Simulation summary

Calculations on GeZnSi2O6 (P3m1) with MACE-MPA-0 (machine-learned potential) yield a lowest optical phonon frequency at Γ (imaginary shown as negative) of 16.72 cm^-1.
Calculations on Co3Ir2Si5 (P4/mmm) with PET-OMat-S (machine-learned potential) yield a lowest optical phonon frequency at Γ (imaginary shown as negative) of -25.98 cm^-1.
With LDA, we obtain for Cs2InH5 (P4/mmm) a lowest optical phonon frequency at Γ (imaginary shown as negative) of 44.82 cm^-1.
With GGA-PBEsol, we obtain for TiCo6Al5 (Cmmm) a lowest optical phonon frequency at Γ (imaginary shown as negative) of 166.6 cm^-1.
With GFN1-xTB (tight binding), we obtain for ZrTi2SnS8 (P2) (remark: doubtful: it relaxed to a cell whose proportions differ from the given one's by over 8%) a lowest optical phonon frequency at Γ (imaginary shown as negative) of 72.50 cm^-1.
With GGA-PBEsol, we obtain for PtSbSe (P3m1) a lowest optical phonon frequency at Γ (imaginary shown as negative) of 102.5 cm^-1.
Calculations on ReO3-type scandium trifluoride (ε = -3% along [110], all other strain components zero) with GGA-PBEsol yield a lowest optical phonon frequency at Γ (imaginary shown as negative) of 98.75 cm^-1, a direction-averaged optical dielectric constant of 2.263 and a polarization-averaged long-wavelength refractive index of 1.504. Experiment gives unstrained ScF3 (Pm-3m) a refractive index of 1.401 (at 589 nm).
Calculations on α-krypton difluoride (I4/mmm) with LDA yield a lowest optical phonon frequency at Γ (imaginary shown as negative) of 155.2 cm^-1.
Calculations on V3NiN (Pm-3m) with GGA-PBEsol yield a lowest optical phonon frequency at Γ (imaginary shown as negative) of 152.0 cm^-1.
With MACE-MPA-0 (machine-learned potential), we obtain for Ge2CdS2Te (P-3m1) a lowest optical phonon frequency at Γ (imaginary shown as negative) of -49.43 cm^-1.
With SevenNet-0 (machine-learned potential), we obtain for La10Ag8ZnAu (I4/mmm) a lowest optical phonon frequency at Γ (imaginary shown as negative) of 20.31 cm^-1.
With GGA-PBEsol, we obtain for PuRu3C (Pm-3m) a lowest optical phonon frequency at Γ (imaginary shown as negative) of 112.7 cm^-1.
Calculations on ScZrRuIn (P4mm) with PET-MAD-S 1.6 (machine-learned potential) yield a lowest optical phonon frequency at Γ (imaginary shown as negative) of 81.31 cm^-1.
With PET-MAD-S 1.6 (machine-learned potential), we obtain for AuCu2Mg (I-4m2) a lowest optical phonon frequency at Γ (imaginary shown as negative) of 100.7 cm^-1.
Calculations on Co3BSn (Pm-3m) with MACE-MPA-0 (machine-learned potential) yield a lowest optical phonon frequency at Γ (imaginary shown as negative) of 130.4 cm^-1.
With SevenNet-l3i5 (machine-learned potential), we obtain for ZrIr2Si3 (I4/mmm) a lowest optical phonon frequency at Γ (imaginary shown as negative) of -79.89 cm^-1.